Computed values

crystal, symmetry, case, theory, remark, result
MgB2O4, I4/m, -, PBEsol, doubtful, hole effective mass (harmonic mean over directions) 4.733 m_e
InHOSe, P2_1/m, -, r2SCAN, -, compression modulus 41 GPa
Fe6GaGe, P-6m2, "-3% biaxial strain in the (0001) plane, other dimensions held", PET-OMat-S (machine-learned potential), -, strain energy 23.87 meV per atom; avg. in-plane stress (+ = tension) -9.581 GPa
TaCo2, C2/m, -, PET-OMat-S (machine-learned potential), -, compression modulus 222 GPa